Simulation summary

r2SCAN+U+rVV10 predicts that PdCuCs2Cl6 (I4/mmm, no. 139) has a total magnetic moment per atom of 0.00 μ_B/atom.
r2SCAN gives Ni4Pt3 (Immm) a total magnetic moment per atom of 0.65 μ_B/atom.